Calculated properties

We ran r2SCAN on an O atom (bonded to 2 Ga and 1 Zn; 3.50 Å from the defect) at an O vacancy holding two H (charge +2; as one H on metal and a hydroxyl; the missing O was bonded to 3 Ga; nearest metals Ga at 1.6 Å, Ga at 2.6 Å, Ga at 3.0 Å, Ga at 3.3 Å and Ga at 3.3 Å) in Ga-Zn-O in the amorphous phase (Ga:Zn at. ratio 5:1) (remark: not checked against measurements; a learned potential made the glass; without the cell's charged background, about 0.2 eV higher per unit of positive charge; with the core hole its sign may differ) and found that its initial-state O 1s binding energy relative to the average for oxygen in the defect-free film is 0.09 eV and its ΔE_B(O 1s, initial state) with respect to the same site in the defect-free cell is 0.06 eV.

We ran HSE06 on r2SCAN geometries on BP (F-43m) with Te on 3.12% of the P sites (1.3×10²¹ cm⁻³) (periodic array of neutral dopants, at the undoped r2SCAN lattice, no spin-orbit coupling) (remark: not checked against measurements) and found that its free-electron-to-donor ratio n/N_D is 1 and its theoretical undoped host band gap is 1.961 eV.

When the attack of OH⁻ on SiF₃-OHf(OH)₃ (a cluster representing hafnium silicate) that breaks the Si–O bond in water (3 further explicit waters, etchant at 1 mol/L, an alternative to the lowest path found, associative path) is calculated with r2SCAN-D4/SMD//B3LYP-D4 (remark: this method missed its lab check; the metal has fewer neighbors than in many solids, so may react far more easily than its film; the metal may hold too few waters; forms with a further bridge, which can be much lower, were left out), the largest free energy barrier at 25 °C measured from the reactants or any preceding minimum is 57.4 kJ mol⁻¹.

We ran r2SCAN on HSE06 geometries on the point defect Y_Ge in diamond-cubic germanium [Fd3̄m, no. 227] (at the measured lattice, charge 0, spin 1/2, about C3v symmetry) (remark: this charge is never the stable one; probably depends on the cell's size; sensitive to the k-mesh) and found that its sum of Ge atomic spin populations is 0.99 electrons and its sum of Y atomic spin populations is 0.01 electrons.

When interstitial O near the interface of amorphous Al2O3 on amorphous InGa3Zn2O8 (0.8 Å into the amorphous InGa3Zn2O8 from interface 1, bonded to 1 O + 1 Zn at charge +1, bonded to 1 Al + 1 Ga + 1 Zn at charge -2) is calculated with HSE06 (remark: one site in one model), the net spin magnetic moment in charge state +1 is 1 Bohr magnetons, the nearest-neighbor distance of the O atom, to O, charge state +1 is 1.299 Å, the net atomic charge on the O atom from IAO population analysis, charge state +1 is -0.28 e and the largest local magnetic moment by Hirshfeld analysis, on O, charge state +1 is 0.51 Bohr magnetons.

When dissociation of adsorbed cyclo[CH(SiI)CHCHCHCH] into adsorbed cyclo[CH(Si)CHCHCHCH] and adsorbed I on the Ni/Si-terminated NiSi(010) slab (axis convention b < a < c) is calculated with rev-vdW-DF2 (remark: the saddle has no imaginary mode on a rigid slab), the d_TS(I-Si), breaking bond is 3.23 Å, the transition-state net Bader charge of the adsorbate is -1.32 e and the ZPE correction to E_a,fwd is -0.03 eV.

When hydrogen interstitial (H_i) in a-In-Sn-Zn-O with In:Sn:Zn = 1:1:1 (150-atom sample no. 3) is calculated with r2SCAN (remark: a learned potential made the glass; the activation energy is too high, to judge by measurements on In-Ga-Zn oxides), the E_m (long-range, from the deepest site), q = +1 is 1.04 eV.

When a lone Sn adatom on stepped Ru(0001) at the B step (triangular microfacet) is calculated with transition-state theory on PBEsol (remark: the same calculation in r2SCAN+rVV10 missed its lab check on barriers), the single-path hop rate of a step-attached adatom along the step foot at 25 °C is 420000 s⁻¹, the single-path hop rate of a step-attached adatom along the step foot at 100 °C is 8.9e+06 s⁻¹, the single-path hop rate of a step-attached adatom along the step foot at 250 °C is 2.9e+08 s⁻¹ and the single-path hop rate of a step-attached adatom along the step foot at 400 °C is 2e+09 s⁻¹.

We ran rev-vdW-DF2 on the reaction Ir(EtCp)(chd)* → Ir(cyclo[CH2CHCHCHCHCH])(EtCp)* + H* on Ir(111) precovered with 5.6 NH per nm² (1.61 nm² cell, chd: 1,3-cyclohexadiene) (remark: this method missed its lab check on clean surfaces' barriers; counts from the reactant's rearranged layer; the search may have missed a lower arrangement of the layer; it binds differently on the clean surface) and found that its coverage-induced shift of the transition-state energy from its clean-surface value, both relative to the gas phase is 1.07 eV.

When P on Si's site in Si2ON2 [Cmc21] is calculated with r2SCAN (remark: this charge state isn't settled), the nearest-neighbor P-N distance (charge state -5) is 1.80 Å and the off-center displacement of P (charge state -5) is 2.38 Å.

We ran G0W0@ωB97X-D3(BJ)//ωB97X-D3(BJ) on gaseous Fe(O2CH) (name: (formato)iron) (remark: not checked against measurements; a ground state's spin is unsure) and found that its binding energy of occupied level 1 counted down from the HOMO, degenerate levels counted once is 7.7 eV, its binding energy of occupied level 2 counted down from the HOMO, degenerate levels counted once is 10.0 eV, its binding energy of occupied level 3 counted down from the HOMO, degenerate levels counted once is 11.3 eV, its binding energy of occupied level 4 counted down from the HOMO, degenerate levels counted once is 11.7 eV, its binding energy of occupied level 5 counted down from the HOMO, degenerate levels counted once is 11.7 eV and its binding energy of occupied level 6 counted down from the HOMO, degenerate levels counted once is 12.6 eV.

When an O atom (bonded to 1 In and 2 Ga; to 2 In and 2 Ga without the defect; 3.82 Å from the defect) at interstitial H (charge -1; as a hydroxyl; nearest metals Ga at 2.3 Å, Ga at 2.5 Å, Ga at 2.5 Å, Ga at 2.6 Å and Ga at 2.7 Å) in non-crystalline In–Ga–Zn oxide with [In]:[Ga]:[Zn] = 1:4:1 is calculated with LAK on r2SCAN geometries (remark: such values missed their lab check; a learned potential made the glass; it may ionize in a larger cell; metals trap two of the electrons, and in HSE06 such forms are almost never as stable as charge +1), the ¹⁷O quadrupolar coupling constant C_Q is 4.92 MHz.

When the oxidation by HO₂⁻(aq) of the Si-C bond of the Si(OH)₂F-CH₃ cluster, a model of low-k organosilicate (3 further explicit waters, etchant at 1 mol/L, multistep oxidation) is calculated with ωB97M-V/SMD//B3LYP-D4 (remark: this method missed its lab check; probably too high, as this functional overestimates saddles with a long O-O bond), the gas-phase electronic contribution to the activation free energy at 25 °C is 141.8 kJ mol⁻¹, the implicit solvation contribution to the free energy barrier at 25 °C is -19.0 kJ mol⁻¹, the ΔZPE term of the free-energy barrier ΔG‡ at 25 °C is -2.3 kJ mol⁻¹, the thermal contribution to the activation enthalpy (excluding zero-point energy) at 25 °C is -3.1 kJ mol⁻¹ and the −TΔ‡S (25 °C) is 10.1 kJ mol⁻¹.

When the reaction Al(CH3)2(Cp)* → Al(CH3)(Cp)* + CH3* on Al/Cu-terminated η2-CuAl(001) (axes b < c < a) is calculated with harmonic transition-state theory on rev-vdW-DF2 (remark: this method missed its lab check on barriers), the lg(k_fwd/s⁻¹) at 200 °C is 11.7, the lg(k_fwd/s⁻¹) at 300 °C is 11.8, the lg(k_fwd/s⁻¹) at 400 °C is 11.9, the log10 of the backward rate constant in site⁻¹ s⁻¹ at 300 °C and unit coverages is 11.0 and the log10 of the reactive sticking coefficient at 300 °C is 0.0.

When a Si dangling bond (backed by two Si and one O) (charge +1; 1.0 Å into the Si from the Si/SiO2 interface at the channel's upper face; nearest its centre are Si at 0.0 Å, O at 1.6 Å and Si at 2.3 Å) in a stack of Al₂O₃/SiO₂/Si(001) is calculated with PBEsol on HSE06 geometries (remark: atoms' shifts narrowly missed their lab check; one small model of the interface), the defect-induced initial-state ΔE_B(Si 2p) for one atom at a distance of 3.7 Å from the defect center is 0.36 eV, the mean initial-state Si 2p core-level shift (CLS) in binding energy due to the defect for 2 atoms at 3.8 Å from its centre is 0.36 eV, the defect-induced initial-state ΔE_B(O 1s) for one atom at a distance of 3.8 Å from the defect center is 0.22 eV, the defect-induced initial-state ΔE_B(Si 2p) for one atom at a distance of 3.9 Å from the defect center is 0.43 eV, the defect-induced initial-state ΔE_B(O 1s) for one atom at a distance of 3.9 Å from the defect center is 0.34 eV and the change in Si 2p binding energy on introducing the defect (initial-state model, 2-atom average for the lower-valued of 2 kinds of site 4.0 Å from the defect centre) is 0.35 eV.

We ran r2SCAN with a full core hole on an O atom (of a hydroxyl; neighbours Ga at 1.87 Å (which has 5 O), In at 2.19 Å (6 O); H at 1.040 Å; 1.04 Å from the defect) at interstitial H (charge +1; as a hydroxyl; nearest metals Ga at 2.3 Å, Ga at 2.5 Å, In at 2.5 Å, Ga at 2.6 Å and Ga at 3.0 Å) in In-Ga-O in the amorphous phase (In:Ga at. ratio 1:5) (remark: such values missed their lab check; a learned potential made the glass) and found that its oxygen K-edge absorption threshold shift ΔE relative to the same atom in the absence of the defect is 0.51 eV and its ΔE_centroid (O K-edge XAS, relative to the same atom without the defect) is 1.13 eV.

We ran binary-encounter-Bethe (BEB) theory on G0W0 levels//ωB97X-D3(BJ) on gaseous W(CO)4 (name: tetracarbonyltungsten) (remark: not checked against measurements) and found that its total ionization cross section at an incident electron energy of 10 eV is 0.992 Å², its total ionization cross section at an incident electron energy of 12 eV is 2.02 Å², its total ionization cross section at an incident electron energy of 15 eV is 3.37 Å², its total ionization cross section at an incident electron energy of 20 eV is 6.98 Å², its total ionization cross section at an incident electron energy of 30 eV is 12.5 Å² and its total ionization cross section at an incident electron energy of 50 eV is 17.2 Å².

When an O atom (neighbours Zn at 1.92 Å (which has 3 O), Zn at 1.99 Å (3 O), Zn at 2.01 Å (4 O), Zn at 2.09 Å (4 O); 2.86 Å from the defect) at an O vacancy holding one H (charge -1; as H on metal; the missing O was bonded to 1 Ga and 2 Zn; nearest metals Ga at 1.8 Å, Zn at 1.9 Å, Zn at 2.5 Å, Ga at 2.9 Å and Zn at 3.4 Å) in non-crystalline In–Ga–Zn oxide with [In]:[Ga]:[Zn] = 1:3:6 is calculated with r2SCAN (remark: such values missed their lab check; a learned potential made the glass; it may ionize in a larger cell; metals trap two of the electrons, and in HSE06 such forms are almost never as stable as charge +1), the ¹⁷O quadrupolar coupling constant C_Q is -3.35 MHz and the electric-field-gradient (EFG) asymmetry η is 0.19.

We ran HSE06 on r2SCAN geometries on a Ga atom (neighbours O at 1.83, 1.84, 1.85 and 1.92 Å; nearest metal Ga at 2.82 Å; 7.32 Å from the defect) at an O vacancy holding one H (charge 0; as H on metal; the missing O was bonded to 3 Ga; nearest metals Ga at 1.8 Å, Ga at 2.3 Å, Ga at 2.8 Å, Ga at 3.1 Å and Ga at 3.6 Å) in amorphous Ga2O3 (remark: not checked against measurements; a learned potential made the glass; this method's Ga and In couplings were 30 to 70% too small in two measured radicals; the isotropic part lacks core polarization; this form is never the stable one in HSE06) and found that its ⁶⁹Ga isotropic hyperfine coupling constant is 58.0 MHz, its ⁶⁹Ga hyperfine tensor eigenvalue closest to zero is 56.6 MHz, its intermediate-magnitude principal component of the gallium-69 hyperfine interaction is 56.8 MHz and its largest-magnitude principal value of the ⁶⁹Ga hyperfine tensor is 60.5 MHz.

When N at the Σ17 (530)[001] symmetric tilt boundary in bcc W (one solute atom per 0.88 nm²) is calculated with r2SCAN (remark: only its sign was checked against measurements), the Rice-Wang embrittlement energy per solute atom, signed negative for embrittlers and positive for cohesion enhancers, solute at its lowest-energy site on either fracture surface is -1.28 eV and the solute-induced change in work of separation, with the solute at its most stable site on either fracture surface is -0.23 J/m2.

When zinc blende Al₀.₆₇Sc₀.₃₃N co-doped with 2.08% Zn and 2.08% Hf on the cation sites (stress-free, one quasi-random Al30Sc16HfZnN48 cell) is calculated with r2SCAN (remark: not checked against measurements), the a-axis lattice constant is 4.554 Å.

We ran rev-vdW-DF2 on an ordered monolayer of the phosphonic acid C6H7O3P (R-PO(OH)2 → RPO3H* + H*, R = phenyl, H* on a surface anion) on bare rutile SnO2(110) (remark: not checked against measurements; sensitive to the slab's thickness; a small difference, which magnifies errors; at one density or more, a proton has passed between the heads, so the equation gives their average form; at one density or more, protons moved, so the layer isn't quite the equation's product) and found that its grafting energy per additional molecule between grafting densities of 2.33 and 3.11 nm⁻² (negative = favourable) is -2.3 eV.

When cyclo[CH₂CH₂CH₂CH₂CH]* on Al/Cu-terminated θ CuAl₂ (101) is calculated with rev-vdW-DF2, the net Bader charge of the adsorbate is -0.68 e, the work function change upon adsorption at one adsorbate per 1.41 nm² is -0.21 eV and the highest harmonic vibrational frequency of the adsorbate is 2997 1/cm.

We ran r2SCAN+rVV10 on a short-circuited Cr(001)/PbTiO₃(001)/Cr(001) capacitor with a tetragonal P4mm film (16 cation planes thick, ending in TiO2 below and PbO above, bcc Cr strained to fit the film, abrupt single-domain model, polarized toward the top interface, at the interface that the polarization points away from) (remark: not checked against measurements) and found that its areal density of O(film)–Cr(electrode) contacts is 13.3 per nm², its minimum d(O–Cr) across the interface (film O, electrode Cr) is 1.87 Å, its average O–Cr contact length (O in the film, Cr in the electrode) is 1.87 Å, its areal density of Ti(film)–Cr(electrode) contacts is 33.2 per nm², its minimum d(Ti–Cr) across the interface (film Ti, electrode Cr) is 2.93 Å and its average Ti–Cr contact length (Ti in the film, Cr in the electrode) is 3.05 Å.

When CCO adsorbed on Rh(211) precovered with 3.7 CHC per nm² (1.07 nm² cell) is calculated with optB88-vdW//rev-vdW-DF2 (remark: the same calculation in rev-vdW-DF2 missed its lab check on clean surfaces), the formation energy relative to CH₄(g), H₂O(g) and H₂(g) is 2.85 eV and the shift in adsorption energy vs. the clean surface (positive if weaker) is 0.33 eV.

We ran RPBE//rev-vdW-DF2 on the reaction MoH2Cp2* → MoH2(Cp)* + (Cp)* on Mo(321) precovered with 1.8 (Cp) per nm² (1.67 nm² cell) (remark: the barrier may be far too high, as the path may not begin at the reactant's lowest pose; any barrier to entering the layer is left out) and found that its transition-state energy referenced to the vapor-phase reactant is 0.09 eV.

When the (Ta_Hf + Al_Zr) complex in ordered Hf₀.₅Zr₀.₅O₂ [Pc, no. 7] (polar orthorhombic phase, Hf and Zr in alternate (001) planes, charge -1, spin 1/2, about C1 symmetry, nucleus: Ta with 7 O at 2.01 to 2.29 Å, part of the defect and with the most spin) is calculated with DD-PBE0 on HSE06 geometries (remark: transition-metal guests' couplings missed their lab check; the orbital term is left out, and may be large; the isotropic part lacks core polarization), the ¹⁸¹Ta anisotropic hyperfine parameter b (A∥ = a + 2b) is -74.9 MHz.

When the (Zr_Al + Hf_Al) complex in 2H-aluminum nitride (charge 0, spin 1, about Cs symmetry, nucleus: Al with 4 N at 1.86 to 1.90 Å, 3.2 Å from the atom with the most spin, mean of 2 alike) is calculated with DD-PBE0 on HSE06 geometries (remark: the ground state is unsure; the isotropic part lacks core polarization), the isotropic hyperfine parameter a for ²⁷Al is 2.93 MHz and the ²⁷Al anisotropic hyperfine constant b (A∥ = a + 2b) is 0.41 MHz.

We ran HSE06 ΔSCF on r2SCAN+rVV10 geometries on a C atom (bonded to 3 C and Ga; one of 3 alike) of intact adsorbed Ga(tBu)3 on α-cristobalite SiO₂(101) slab with single (Q3) silanols at a coverage of 4.9 nm⁻² (coverage 0.61 per nm²) (remark: its lab check passed, but had no case like this) and found that its C 1s binding energy (referenced to the vacuum level of the adsorbate-free surface, calibrated to one measured line) is 288.87 eV.

When a Ga atom (bonded to 4 O; 3.59 Å from the defect) at interstitial H (charge -1; as H on metal; nearest metals Zn at 1.7 Å, Zn at 1.7 Å, Ga at 2.5 Å, Ga at 3.1 Å and Ga at 3.3 Å) in Ga-Zn-O in the amorphous phase (Ga:Zn at. ratio 2:1) is calculated with r2SCAN (remark: such values missed their lab check; a learned potential made the glass; usually not the lowest form at this charge; includes a lasting rearrangement of the glass), the quadrupole interaction constant C_Q of the ⁷¹Ga nucleus is -6.5 MHz and the electric-field-gradient (EFG) asymmetry η is 0.58.

We ran HSE06 on Si-site C complexed with H in the vicinity of the Si(001)–Si₃N₄ interface (3.8 Å into the Si from interface 1) (remark: one site in one model; not checked against measurements) and found that its binding energy of H relative to a free H atom (positive if bound), charge state 0 before and after binding is 2.12 eV, its E_b vs. free H atom (E_F = E_V of Si, positive if bound) is 3.37 eV, its H binding energy with respect to the isolated atom, Fermi energy at the centre of the Si band gap (positive if binding is favourable) is 2.80 eV and its binding energy E_b with respect to a free H atom (E_F at the Si CBM, E_b > 0 if bound) is 2.24 eV.

We ran r2SCAN-D4/SMD//B3LYP-D4 on aqueous-phase scission of the yttrium–oxygen bond in YF₂(H₂O)-OY(OH)₂(H₂O) (a molecular model for Y₂O₃) by the HF₂⁻ ion (3 further explicit waters, etchant at 1 mol/L, a path on which the metal first binds the new group) (remark: this method missed its lab check; the change with temperature is unreliable; another path, with a much lower barrier, may be taken instead; the metal has fewer neighbors than in many solids, so may react far more easily than its film; the metal may hold too few waters; ωB97M-V's barriers on metals are below measured ones; forms with a further bridge, which can be much lower, were left out) and found that its lg(k/s⁻¹) per bond from Eyring theory at 80 °C and c(etchant) = 1 mol/L is 8.8.